Calculated properties

crystal & case & method & remark & log10 k_r (s⁻¹, ZPE-corrected, T = 125 °C) & log10 k_r (s⁻¹, ZPE-corrected, T = 400 °C) \\
\hline
V_O near the SiO₂/relaxed Si₀.₅Ge₀.₅(001) interface & 0.1 Å into the Si0.5Ge0.5 from interface 1, total charge 0, reaction: Si-Si + H2 → Si-H + H-Si & HSE06 + transition-state theory with a kT/h prefactor & one path at one site in one model; not checked against measurements & -8.2 & 0.7 \\
a Ga dangling bond (backed by three As) near the interface of Al2O3 on In0.5Ga0.5As(110) & 1.2 Å into the In0.5Ga0.5As from interface 1, the upper (110) face of In0.5Ga0.5As against Al2O3, total charge +1, reaction: Ga-H → bare Ga + H in a nearby bond & HISS + transition-state theory with a kT/h prefactor & one path at one site in one model; the bonds that change differ from those named; not checked against measurements & 10.3 & 11.6 \\